rev-vdW-DF2 gives the reaction Ru(Me-amd)2(CO)2* → Ru(CH3NC(CH3)NCH2)(Me-amd)(CO)2* + H* on Ru(0001) (Me-amd: N,N'-dimethylacetamidinate) a modulus of the imaginary harmonic frequency of the transition structure on a rigid slab of 860 cm-1 and a ZPE difference between transition state and initial state of -0.13 eV.
PBE0-D3(BJ) predicts that the gas-phase reaction SiH2(NEt2)2 + HF → SiH2F(NEt2) + HNEt2 has a transition-state imaginary wavenumber (magnitude) of 321 cm-1.